- amorphous In-Ga-O with In:Ga = 1:5, Ga atom (bonded to 4 O and 1 H; to 4 O without the defect; 1.76 Å from the defect) at interstitial H (charge -1; as H on metal; nearest metals Ga at 1.7 Å, Ga at 1.8 Å, Ga at 2.7 Å, Ga at 3.2 Å and Ga at 3.2 Å): DFT (r2SCAN) (remark: not checked against measurements; a learned potential made the glass; usually not the lowest form at this charge; without the cell's charged background, about 0.2 eV higher per unit of positive charge; with the core hole its sign may differ) Ga 1s binding energy shift in the initial-state approximation, relative to the Ga mean in the pristine film 0.03 eV, initial-state chemical shift of the Ga 1s XPS binding energy from the same atom's defect-free value -0.40 eV
- amorphous Ga-Zn-O with Ga:Zn = 2:1, Ga atom (bonded to 4 O; 3.62 Å from the defect) at an O vacancy holding two H (charge +2; as one H on metal and a hydroxyl; the missing O was bonded to 2 Ga and 2 Zn; nearest metals Ga at 1.7 Å, Ga at 2.3 Å, Zn at 2.4 Å, Zn at 2.5 Å and Ga at 3.5 Å): DFT (r2SCAN) (remark: not checked against measurements; a learned potential made the glass; without the cell's charged background, about 0.2 eV higher per unit of positive charge; with the core hole its sign may differ) Ga 1s binding energy shift in the initial-state approximation, relative to the Ga mean in the pristine film 0.01 eV, initial-state chemical shift of the Ga 1s XPS binding energy from the same atom's defect-free value 0.16 eV
- In-Ga-Zn oxide (amorphous, 2:3:1 metal atomic ratio), Ga atom (bonded to 4 O; to 5 O without the defect; 2.06 Å from the defect) at an O vacancy holding one H (charge +1; as H on metal; the missing O was bonded to 1 In, 1 Ga and 2 Zn; nearest metals Zn at 1.9 Å, Zn at 2.0 Å, Ga at 2.1 Å, In at 2.4 Å and In at 3.3 Å): DFT (r2SCAN) (remark: not checked against measurements; a learned potential made the glass; without the cell's charged background, about 0.2 eV higher per unit of positive charge; with the core hole its sign may differ) Ga 1s binding energy shift in the initial-state approximation, relative to the Ga mean in the pristine film 0.50 eV, initial-state chemical shift of the Ga 1s XPS binding energy from the same atom's defect-free value 0.27 eV